First-principles data

Formula & Symmetry & Case & Functional & Result \\
\hline
TaHfN$_2$ & I4$_1$/amd, #141 & - & SOGGA & electronic density of states near the Fermi level (within about 0.2 eV) 0.366 states/eV per atom \\
Pt$_5$Mo & Cmmm, #65 & - & DFT (LDA) & electronic density of states near the Fermi level (within about 0.2 eV) 1.113 states/eV per atom \\
delta-WN & P$\bar{6}$m2, #187 & +5.4% shear deformation between [1$\bar{1}$00] and [11$\bar{2}$0] & r2SCAN+rVV10 & electronic density of states near the Fermi level (within about 0.2 eV) 0.509 states/eV per atom; mean magnitude of the group velocity on the Fermi surface 7.130 10⁵ m/s; strain energy per atom 23.31 meV atom⁻¹; stress in shear 13.05 GPa \\
Ag$_3$CuTi$_2$ & P$\bar{6}$m2, #187 & (11$\bar{2}$0) biaxial strain, ε$_∥$ = +1.5%, ε$_⊥$ = 0 & HSE03 & electronic density of states near the Fermi level (within about 0.2 eV) 0.649 states/eV per atom; strain energy per atom 5.767 meV atom⁻¹; average in-plane normal stress (+ tensile, − compressive) 3.606 GPa \\